Simulation summary

isolated Ti adatom on clean wurtzite ZnO(10$\bar{1}$0) by r2SCAN+rVV10 (remark: this method missed its lab check on metal adatoms; one such structure, met by chance) => adsorption energy from the free atom, once it has entered or rearranged the surface -7.216 eV
C_O-H complex near the a-Al$_{2}$O$_{3}$/a-InGaZn$_{4}$O$_{7}$ interface, in the amorphous Al$_{2}$O$_{3}$, 0.3 Å away from interface 1 by HSE06 hybrid DFT (remark: one site in one model; the passivant doesn't stay bonded at the defect) => net spin moment (charge state +5) 0.00 μB